Calculated properties

Q: What does r2SCAN+rVV10 give for PtTe [R-3m]?
A: The density is 11.26 g/cm^3, the cohesion energy is 4.53 eV/atom and the DOS at EF is 0.493 per eV per atom.

Q: What does DFT (PBE) give for Ag2SiSe3 [Cmc21, no. 36]?
A: The density is 5.23 g/cm^3, the energy relative to competing phases is 16 meV atom⁻¹ and the cohesion energy is 3.17 eV/atom.

Q: What does r2SCAN meta-GGA give for tetragonal double perovskite GaSr2SbO6?
A: The density is 6.30 g/cm^3, the energy relative to competing phases is -18 meV atom⁻¹ and the cohesion energy is 5.07 eV/atom.
Experimentally, it has a density of 6.22 g/cm³ (tetragonal).

Task: estimate the r2SCAN meta-GGA result for LiSiB [F-43m, no. 216].
Answer: density 2.28 g/cm^3 and cohesion energy 3.92 eV/atom

Q: What does DFT (PBE) give for cadmium scandium rhenium nitride (CdScRe3N6) [R3, no. 146]?
A: The density is 10.39 g/cm^3, the energy relative to competing phases is 206 meV atom⁻¹, the cohesion energy is 5.62 eV/atom and the DOS at EF is 0.27 per eV per atom.

Task: estimate the r2SCAN meta-GGA result for vanadium rhenium oxide (V2ReO6) [P42/mnm, no. 136].
Answer: density 6.86 g/cm^3, energy relative to competing phases 10 meV atom⁻¹, cohesion energy 6.07 eV/atom and DOS at EF 0.34 per eV per atom

Task: estimate the DFT (PBE) result for lead aluminate (PbAl2O4) [Ama2, no. 40].
Answer: density 5.27 g/cm^3, energy relative to competing phases 7 meV atom⁻¹ and cohesion energy 5.65 eV/atom
In experiments on PbAl2O4 (P21), the density is 5640 kg/m³.

Q: What does DFT (PBE) give for copper tantalum telluride (Cu3TaTe4) [P-43m, no. 215]?
A: The density is 6.74 g/cm^3, the energy relative to competing phases is -83 meV atom⁻¹ and the cohesion energy is 3.81 eV/atom.

Q: What does r2SCAN+U give for iron vanadium fluoride (FeVF8) [C2/m, no. 12]?
A: The density is 2.84 g/cm^3 and the energy relative to competing phases is 7 meV atom⁻¹.

Task: estimate the DFT (PBEsol) result for radium calcium molybdenum oxide (Ra2CaMoO6) [Fm-3m, no. 225].
Answer: density 7.59 g/cm^3

Q: What does DFT (PBE) give for sodium indium iodide (Na4In3I13) [R3m, no. 160]?
A: The density is 2.11 g/cm^3, the energy relative to competing phases is 21 meV atom⁻¹ and the cohesion energy is 2.24 eV/atom.

Task: estimate the r2SCAN+rVV10 result for barium silver mercury oxide (BaAg2Hg2O4) [P4/nbm, no. 125].
Answer: density 8.40 g/cm^3, energy relative to competing phases 25 meV atom⁻¹ and cohesion energy 3.34 eV/atom

Q: What does r2SCAN meta-GGA give for orthorhombic dysprosium manganite?
A: The density is 7.85 g/cm^3 and the energy relative to competing phases is -33 meV atom⁻¹.

Task: estimate the r2SCAN meta-GGA result for Lu2NbO5(OH) [P-1] (no spin).
Answer: density 8.03 g/cm^3

Q: What does r2SCAN meta-GGA give for GaBaSiH [P-3m1, no. 164]?
A: The density is 4.69 g/cm^3, the energy relative to competing phases is 11 meV atom⁻¹ and the cohesion energy is 3.49 eV/atom.

Task: estimate the r2SCAN+rVV10 result for C5N4Cl8 [I-4, no. 82].
Answer: density 1.73 g/cm^3 and cohesion energy 3.87 eV/atom